* monoclinic GaAl2InAs2PSb (space group Pm, No. 6): HSE06 formation enthalpy -0.41 eV/atom
* orthorhombic PbMgSnTe3 (space group Imm2, No. 44): mBEEF formation enthalpy -0.49 eV/atom
* RbLi5Bi2 (space group P3m1): HSE06 formation enthalpy -0.56 eV/atom
* trigonal W2Mo2S7Se (space group P3m1, No. 156): r2SCAN+D3(BJ) formation enthalpy -0.99 eV/atom
* AuCuIn2Te4 (space group I-4): HSE06 formation enthalpy -0.38 eV/atom
* tetragonal AgGa2BiSe2 (space group I-4m2, No. 119): PET-MAD-S 1.6 (machine-learned potential) formation enthalpy -0.29 eV/atom
* tetragonal CaPtGaAl2 (space group I4mm, No. 107): PBEsol formation enthalpy -0.75 eV/atom
* monoclinic silver bismuthate (space group C2/m, No. 12): PBEsol formation enthalpy -0.60 eV/atom
* MgSi (space group Pnma): HSE06 (remark: doubtful: it includes the strain energy of another functional's geometry) formation enthalpy -0.03 eV/atom
* orthorhombic MgCd2Zn2S5 (space group Imm2, No. 44): PET-OMat-S (machine-learned potential) formation enthalpy -0.86 eV/atom
* rhombohedral In3AlPAs3 (space group R3m, No. 160): PBEsol formation enthalpy -0.24 eV/atom
* orthorhombic Mg4La2ZnHg3 (space group Amm2, No. 38): PET-OMat-S (machine-learned potential) formation enthalpy -0.34 eV/atom